DFT results

| crystal | system | functional | remark | result |
|---|---|---|---|---|
| α-cristobalite SiO2(101) with 4.9 NH2 per nm² | etch step (*O)2SiF2 + H2O(g) → (*O)SiF2(OH) + *OH (H2O breaking the Si-O back bond; once the site has reacted with 1 HF), computational cell spanning 1.63 nm² in the surface plane | HSE06-D3(BJ)//r2SCAN+rVV10 | the surface is metastable, as it has a lower form | computed band gap of the thin slab before the reaction step, including surface states 6.05 eV; HOMO level of the slab before the etch step (E_vac = 0) -6.88 eV; vacuum-referenced lowest unoccupied eigenvalue of the slab prior to the step -0.83 eV; computed gap between the highest occupied and lowest unoccupied levels of the thin slab with adsorbed products, including surface states 5.86 eV |
| H-covered Si(111) with one adatom bound to each topmost Si | etch step (*Si)GeF3 → *SiF + GeF2(g) (GeF2 leaving), computational cell spanning 1.15 nm² in the surface plane | HSE06-D3(BJ)//r2SCAN+rVV10 | its k-points omit Γ, so the gap may be too wide | computed thin-slab energy gap at the reaction saddle point, taking surface states into account 1.81 eV; computed E_g (thin slab with surface states, after the step, any gaseous product desorbed) 1.84 eV; slab HOMO energy vs. vacuum after reaction, with any gas-phase product removed -5.50 eV |
| β-Si3N4(0001) (F: 6.0 nm⁻², NH: 6.0 nm⁻²) | etch step (*N)2SiF2 + HF(g) + H2O(g) → (*N)SiF3 + *NH + H2O(g) (HF breaking the Si-N back bond, with H2O as the proton's relay; once the site has reacted with 1 HF; the site also has a dative bond to *NH2), computational cell spanning 1.50 nm² in the surface plane | HSE06-D3(BJ)//r2SCAN+rVV10 | one edge is a state of the slab's back | computed band gap of the thin slab before the reaction step, including surface states 5.00 eV; HOMO level of the slab before the etch step (E_vac = 0) -7.13 eV; vacuum-referenced lowest unoccupied eigenvalue of the slab prior to the step -2.13 eV; computed thin-slab energy gap at the reaction saddle point, taking surface states into account 4.99 eV |
| (100) germanium with a 2×1 dimer reconstruction and every dimer atom singly F-terminated | etch step (*Ge)GeF3 + F2(g) → *GeF + GeF4(g) (F2 breaking the last Ge-Ge back bond; once the site has reacted with 2 F2), computational cell spanning 1.28 nm² in the surface plane | r2SCAN+rVV10 | its k-points omit Γ, so the gap may be too wide; may include the relief of strain in an etched pit | computed E_g (thin slab with surface states, after the step, any gaseous product desorbed) 1.43 eV |
| H-terminated Si0.5Ge0.5(100)-(2×1) with one H per dimer atom | etch step H2O2(g) → H2O (near the surface, with no covalent bond to it) + O (on the site's neighbour Si and a further Si), with the surface's Si-Si parted (the first reaction of H2O2 near the Ge-Si back bond of (*Ge)(*Si)(*SiH)GeH), near the site: one Si that starts bonded to Si at 2.34, Si at 2.36, Si at 2.39 and Ge at 2.40 Å, 1.22 nm² cell | HSE06-D3(BJ)//r2SCAN+rVV10 | its k-points omit Γ, so the gap may be too wide; one random arrangement of the alloy | computed band gap of the thin slab before the reaction step, including surface states 2.07 eV; HOMO level of the slab before the etch step (E_vac = 0) -5.26 eV; vacuum-referenced lowest unoccupied eigenvalue of the slab prior to the step -3.19 eV; computed thin-slab energy gap at the reaction saddle point, taking surface states into account 1.45 eV; computed gap between the highest occupied and lowest unoccupied levels of the thin slab with adsorbed products, including surface states 2.18 eV |